First-principles data

- AgMgPdF<sub>6</sub> (C2/c): DFT (r2SCAN) hole eff. mass (13° from [101]) 1.6 m0, hole eff. mass (b direction) 4.0 m0, hole eff. mass (21° from [10−1]) 6.5 m0
- tetragonal Sr<sub>8</sub>Fe<sub>8</sub>O<sub>23</sub>: DFT (r2SCAN) paramagnetic Curie–Weiss temperature 216 K
- LiTlIrF<sub>6</sub> (C2/c): DFT (r2SCAN) unsigned on-site spin magnetic moment (Ir, w/ SOC) 0.03 μ_B
- Ni<sub>4</sub>IrPt<sub>3</sub> (C2/m), recoil-free γ-ray resonance absorption by iridium-193: DFT (r2SCAN) ΔE<sub>Q</sub>(Ir) 0.93 mm/s, V<sub>zz</sub>(Ir) 6.02 ×10²¹ V/m², asymmetry parameter η of the Ir EFG tensor 0.16
- Cu<sub>3</sub>ZnF<sub>8</sub> (P1): r²SCAN shifted to the HSE06 gap calculated absorption onset energy minus bandgap 0.06 eV
- Fe4CoPtSi2 (P-4m2): DFT (r2SCAN) V<sub>zz</sub>(Si) 0.15 ×10²¹ V/m², asymmetry parameter η of the Si EFG tensor 0.35
- beta-indium monoselenide: HSE06 with spin–orbit coupling c-axis electrical conductivity per relaxation time σ/τ of the undoped material at 600 K 5.2e-05 ×10¹⁸ per Ω m s, c-axis electrical conductivity per relaxation time σ/τ of the undoped material at 900 K 0.0040 ×10¹⁸ per Ω m s
- Ti3Co2Ni (P4/mmm): r²SCAN with spin–orbit coupling MCA constant -0.10 MJ/m³, magnetic anisotropy energy (MAE) -0.025 meV per magnetic atom
- Pd<sub>3</sub>Ag<sub>3</sub>Au<sub>2</sub> (Pmmm), recoil-free γ-ray resonance absorption by gold-197: DFT (r2SCAN) ΔE<sub>Q</sub>(Au) 0.56 mm/s, V<sub>zz</sub>(Au) 4.75 ×10²¹ V/m², asymmetry parameter η of the Au EFG tensor 0.82
- Sc<sub>4</sub>MgC<sub>2</sub>Se (P-6m2): DFT (r2SCAN) bare plasma frequency ω<sub>pl</sub> 1.36 eV, rms Fermi velocity ⟨v_F²⟩^(1/2) 2.28 ×10⁵ m/s, figure of merit ρ<sub>0λ</sub> 70.2 ×10⁻¹⁶ Ω m², lowest free-carrier plasma energy 0.32 eV, maximum Drude plasma frequency 1.64 eV, resistivity × MFP along the best axis 48.1 ×10⁻¹⁶ Ω m²
- MnPt<sub>6</sub>Au (P4/mmm): r²SCAN with spin–orbit coupling manganese orbital moment m<sub>orb</sub> for S ∥ c 0.033 μ_B, orbital moment μ<sub>L</sub> of Mn for spins parallel to the a axis 0.033 μ_B
- C<sub>16</sub>H<sub>4</sub>N<sub>2</sub>S<sub>2</sub>F<sub>6</sub> (P-1): r²SCAN+rVV10 shifted to the HSE06 gap photovoltaic efficiency limit of a 0.5 μm film from direct optical transitions 3.0 %
- wolframite-type indium vanadate, indium self-interstitial, at the allowed chemical potentials that minimize its formation energy: r²SCAN with HSE06 band edges (remark: further charges may be stable) formation energy (E<sub>F</sub> = E<sub>g</sub>/2) 0.55 eV
- rubidium tetrabromoaurate (RbAuBr<sub>4</sub>) (P2<sub>1</sub>/c), recoil-free γ-ray resonance absorption by gold-197: r²SCAN+rVV10 ΔE<sub>Q</sub>(Au) 0.56 mm/s, V<sub>zz</sub>(Au) 5.01 ×10²¹ V/m², asymmetry parameter η of the Au EFG tensor 0.59
- Hg<sub>2</sub>NiPoO<sub>6</sub> (R-3): r²SCAN+U V<sub>zz</sub>(Hg) 37.9 ×10²¹ V/m², asymmetry parameter η of the Hg EFG tensor 0.02, unsigned quadrupole coupling constant (QCC) of Hg 355 MHz, position of the highest-frequency peak in the mercury NQR spectrum 177 MHz
- Hf<sub>3</sub>GeO<sub>8</sub> (I-42m), hafnium on the germanium site, at the allowed chemical potentials that minimize its formation energy: r²SCAN with HSE06 band edges (remark: further charges may be stable) formation energy (charge 0, Fermi level at VBM) 0.85 eV
- VFeSb (P-3m1): DFT (r2SCAN) ρλ figure of merit along the worst transport axis 38.1 ×10⁻¹⁶ Ω m², charge-current spin polarization P<sub>j</sub> -56 %
- Ca<sub>4</sub>AgAuN (Cmcm): DFT (r2SCAN) V<sub>zz</sub>(Au) 6.67 ×10²¹ V/m², asymmetry parameter η of the Au EFG tensor 0.13, unsigned quadrupole coupling constant (QCC) of Au 88.2 MHz, position of the highest-frequency peak in the gold NQR spectrum 44.2 MHz
- ordered Sn<sub>0.5</sub>Ge<sub>0.5</sub>Se<sub>2</sub> (P-42c): r²SCAN+rVV10 phonon contribution to the Helmholtz free energy (T = 200 K) -5 meV per atom
- Sr<sub>3</sub>Ca<sub>2</sub>Ir (C2/c): r²SCAN+rVV10 unsigned quadrupole coupling constant (QCC) of Ir 80.0 MHz, position of the highest-frequency peak in the iridium NQR spectrum 40.0 MHz
- AgZrF<sub>5</sub> (Immm): r²SCAN shifted to the HSE06 gap energy at which direct absorption first reaches 10 per micrometre 6.22 eV
- pavonite (AgBi<sub>3</sub>S<sub>5</sub>), p-type carriers: r²SCAN with spin–orbit coupling (remark: The undoped crystal's own electrons and holes change the coefficient by 10 μV/K or more up to 10¹⁹ per cm³ at 600 K and up to 10²⁰ at 900 K, and the second set's often at heavier doping and lower temperature too. Those values, of which some even have their sign reversed, hang on the gap, and on giving electrons and holes the same relaxation time. r2SCAN usually makes a gap too narrow) Seebeck coefficient at 600 K and a carrier concentration of 1e+18 cm⁻³ -2 μV K⁻¹
- ordered GeTe<sub>0.5</sub>Se<sub>0.25</sub>S<sub>0.25</sub> (Fmm2): r²SCAN+rVV10 V<sub>zz</sub>(Te) 3.40 ×10²¹ V/m²
- Sc3MgFe8 (R3m): r²SCAN with spin–orbit coupling MCA constant -0.067 MJ/m³, magnetic anisotropy energy (MAE) -0.0092 meV per magnetic atom